CeAuPb (P6<sub>3</sub>/mmc, No. 194)
functional: DFT (r2SCAN)
bulk resistivity times mean free path along the axis where the product is largest: 85.6 ×10⁻¹⁶ Ω m²

HfCoC (P-62m, No. 189)
functional: DFT (r2SCAN)
bulk resistivity times mean free path along the axis where the product is largest: 45.3 ×10⁻¹⁶ Ω m²

CaY<sub>4</sub>In<sub>5</sub> (P4/mmm, No. 123)
functional: DFT (r2SCAN)
bulk resistivity times mean free path along the axis where the product is largest: 37.7 ×10⁻¹⁶ Ω m²

1T-PtTe<sub>2</sub>
functional: r²SCAN+rVV10
bulk resistivity times mean free path along the axis where the product is largest: 20.2 ×10⁻¹⁶ Ω m²

Rb<sub>2</sub>Au<sub>2</sub>Pb (C2/c, No. 15)
functional: DFT (r2SCAN)
bulk resistivity times mean free path along the axis where the product is largest: 80.1 ×10⁻¹⁶ Ω m²

Na<sub>2</sub>HfReO<sub>6</sub> (I4/m, No. 87)
functional: DFT (r2SCAN)
bulk resistivity times mean free path along the axis where the product is largest: 21.0 ×10⁻¹⁶ Ω m²
transport spin polarization P<sub>t</sub>: 15 %

PrGa2Al2 (I4/mmm)
functional: DFT (r2SCAN)
bulk resistivity times mean free path along the axis where the product is largest: 15.3 ×10⁻¹⁶ Ω m²

Ho<sub>2</sub>Ti<sub>3</sub>Si<sub>4</sub> (P4<sub>1</sub>2<sub>1</sub>2, No. 92)
functional: DFT (r2SCAN)
bulk resistivity times mean free path along the axis where the product is largest: 53.6 ×10⁻¹⁶ Ω m²
transport spin polarization P<sub>t</sub>: 9 %

LiPd<sub>2</sub>In (I4/mmm, No. 139)
functional: DFT (r2SCAN)
bulk resistivity times mean free path along the axis where the product is largest: 15.9 ×10⁻¹⁶ Ω m²

Ca<sub>2</sub>AgGeSi<sub>2</sub> (Fmmm, No. 69)
functional: DFT (r2SCAN)
bulk resistivity times mean free path along the axis where the product is largest: 98.8 ×10⁻¹⁶ Ω m²

Ca<sub>2</sub>ZnBiN (P4/mmm, No. 123)
functional: DFT (r2SCAN)
bulk resistivity times mean free path along the axis where the product is largest: 111 ×10⁻¹⁶ Ω m²

NaPd<sub>4</sub>P<sub>2</sub> (Cmmm, No. 65)
functional: DFT (r2SCAN)
bulk resistivity times mean free path along the axis where the product is largest: 21.4 ×10⁻¹⁶ Ω m²

V<sub>2</sub>FeAl (I4/mmm, No. 139)
functional: DFT (r2SCAN)
bulk resistivity times mean free path along the axis where the product is largest: 30.6 ×10⁻¹⁶ Ω m²
transport spin polarization P<sub>t</sub>: 51 %

Ca2Cu3Ge (P63/mmc)
functional: DFT (r2SCAN)
bulk resistivity times mean free path along the axis where the product is largest: 21.3 ×10⁻¹⁶ Ω m²

La<sub>2</sub>Ir<sub>4</sub>AgGe<sub>3</sub> (P-4m2, No. 115)
functional: DFT (r2SCAN)
bulk resistivity times mean free path along the axis where the product is largest: 34.4 ×10⁻¹⁶ Ω m²

Ni9Si4B2 (I-42m)
functional: DFT (r2SCAN)
bulk resistivity times mean free path along the axis where the product is largest: 37.3 ×10⁻¹⁶ Ω m²